Simulation summary

rev-vdW-DF2 gives TiBr4 adsorbed on Al-terminated Al3Ti(110) precovered with 7.1 CH3 per nm² (1.4 nm² cell) (remark: an adsorbed state may be short-lived; the layer has a lower arrangement that the search missed; the search may have missed a lower arrangement of the layer; the layer is metastable) a longest Ti-Br bond length within the adsorbate of 2.34 Å.